GGA-PBEsol run on Mn3Pd2 (P4/mmm) (remark: not the ground state; doubtful) finished: shear sound speed (polycrystalline) = 2.505 km s⁻¹, θ_D from elastic constants = 350.0 K
Stillinger-Weber (force field) run on HgZnCd2SSe3 (Cm) finished: shear sound speed (polycrystalline) = 2.186 km s⁻¹, θ_D from elastic constants = 245.9 K
GGA-PBEsol run on ZnVF6 (P312) finished: shear sound speed (polycrystalline) = 2.277 km s⁻¹, θ_D from elastic constants = 335.5 K
MACE-MPA-0 (machine-learned potential) run on Sc3Hf2ZrP6 (C2/m) finished: shear sound speed (polycrystalline) = 3.731 km s⁻¹, θ_D from elastic constants = 467.4 K
PET-OMat-S (machine-learned potential) run on CoPtAl2 (P21) finished: shear sound speed (polycrystalline) = 2.752 km s⁻¹, θ_D from elastic constants = 384.4 K
HISS run on RbKH2I4 (I222) finished: shear sound speed (polycrystalline) = 1.175 km s⁻¹, θ_D from elastic constants = 116.9 K
GGA-PBEsol run on Ag2CdGeTe2Se2 (C2) finished: shear sound speed (polycrystalline) = 1.547 km s⁻¹, θ_D from elastic constants = 170.3 K
GGA-PBEsol run on yttrium monoaluminate (YAlO3) (Imma) finished: shear sound speed (polycrystalline) = 4.379 km s⁻¹, θ_D from elastic constants = 672.4 K [measured: YAlO3 (perovskite structure, Pnma): transverse speed of sound = 4.57 km/s (polycrystal)]
PET-OMAD-S (machine-learned potential) run on Ir2PdIn2Ga (I4mm) finished: shear sound speed (polycrystalline) = 1.902 km s⁻¹, θ_D from elastic constants = 253.8 K
SG4 run on InAl2P2As (I-4m2) finished: shear sound speed (polycrystalline) = 3.167 km s⁻¹, θ_D from elastic constants = 371.9 K
PET-OMat-S (machine-learned potential) run on Y6InGa2P3 (C2/m) finished: shear sound speed (polycrystalline) = 2.808 km s⁻¹, θ_D from elastic constants = 316.9 K
HSE06 run on CaCrMnP2 (I-4m2) (remark: doubtful: it relaxed to a cell whose proportions differ from the given one's by over 8%) finished: shear sound speed (polycrystalline) = 2.593 km s⁻¹, θ_D from elastic constants = 327.7 K
PBEsol+D3 run on Ga2AlBN4 (P-42m) finished: shear sound speed (polycrystalline) = 5.233 km s⁻¹, θ_D from elastic constants = 811.7 K
PET-MAD-S 1.6+D3(BJ) (machine-learned potential) run on Cs3LaSc2S6 (Cm) finished: shear sound speed (polycrystalline) = 2.553 km s⁻¹, θ_D from elastic constants = 279.4 K
GGA-PBEsol run on CuAg2C3N3Se3 (Cm) finished: shear sound speed (polycrystalline) = 1.543 km s⁻¹, θ_D from elastic constants = 183.8 K
GGA-PBEsol run on Mo3PtSe8 (R-3) finished: shear sound speed (polycrystalline) = 2.768 km s⁻¹, θ_D from elastic constants = 343.7 K
MACE-MPA-0 (machine-learned potential) run on BaCaSi4 (C2221) finished: shear sound speed (polycrystalline) = 2.421 km s⁻¹, θ_D from elastic constants = 282.9 K
PET-MAD-S 1.6 (machine-learned potential) run on Sr2In2Al2Te5Se3 (P1) finished: shear sound speed (polycrystalline) = 1.745 km s⁻¹, θ_D from elastic constants = 179.9 K
MACE-MPA-0 (machine-learned potential) run on RbCuAg2TeSe (Cm) finished: shear sound speed (polycrystalline) = 1.153 km s⁻¹, θ_D from elastic constants = 118.4 K
r²SCAN run on LaY3P4 (Pm-3m) finished: shear sound speed (polycrystalline) = 3.595 km s⁻¹, θ_D from elastic constants = 409.2 K
PET-MAD-S 1.6+D3(BJ) (machine-learned potential) run on CdMgZnSSe2 (Cc) finished: shear sound speed (polycrystalline) = 2.155 km s⁻¹, θ_D from elastic constants = 249.1 K
PET-OMat-S (machine-learned potential) run on Ni6Au3ZnCu2 (C2/m) finished: shear sound speed (polycrystalline) = 2.131 km s⁻¹, θ_D from elastic constants = 304.0 K
PET-MAD-S 1.6 (machine-learned potential) run on Hf8Ir2AgAu (I4/mmm) finished: shear sound speed (polycrystalline) = 1.797 km s⁻¹, θ_D from elastic constants = 222.8 K
LDA run on CsHI2 (C2/c) finished: shear sound speed (polycrystalline) = 0.937 km s⁻¹, θ_D from elastic constants = 91.05 K
GGA-PBEsol run on Cs2NaInBr4 (P2/m) finished: shear sound speed (polycrystalline) = 1.280 km s⁻¹, θ_D from elastic constants = 127.1 K
PET-OMAD-S (machine-learned potential) run on Cd2SiGeP4 (I-4) finished: shear sound speed (polycrystalline) = 2.864 km s⁻¹, θ_D from elastic constants = 342.4 K
GGA-PBEsol run on CsAg2I3 (Immm) finished: shear sound speed (polycrystalline) = 1.154 km s⁻¹, θ_D from elastic constants = 116.4 K
r²SCAN run on ZrSnO4 (I4_1md) finished: shear sound speed (polycrystalline) = 3.989 km s⁻¹, θ_D from elastic constants = 570.7 K
PET-MAD-S 1.6 (machine-learned potential) run on Ca2AgAu5Ga4 (Immm) finished: shear sound speed (polycrystalline) = 1.721 km s⁻¹, θ_D from elastic constants = 214.1 K
PET-OMAD-S (machine-learned potential) run on Sc6Os3RuAu2 (I4mm) finished: shear sound speed (polycrystalline) = 2.316 km s⁻¹, θ_D from elastic constants = 301.0 K
MACE-MPA-0 (machine-learned potential) run on Ba4SeS2Te (Pmmm) finished: shear sound speed (polycrystalline) = 2.253 km s⁻¹, θ_D from elastic constants = 223.1 K
GGA-PBEsol run on GaPO2S2 (P1) finished: shear sound speed (polycrystalline) = 2.536 km s⁻¹, θ_D from elastic constants = 313.5 K